crystal	symmetry	method	remark	result
CaMnF5	C2/c	HISS	not the ground state; doubtful	calculated largest energy gap near the Fermi level 4.381 eV
α-CuP$_2$O$_4$H$_4$	-	PBEsol+U+SOC	-	calculated largest energy gap near the Fermi level 2.856 eV; calculated electronic gap between occupied and empty levels 1.952 eV